Crystal	Space group	Method	Real part of the dielectric function at 633 nm	Imaginary dielectric function ε2(633 nm)
Ba3Bi2InO9	P-3m1	DFT-r2SCAN	2.5	1.3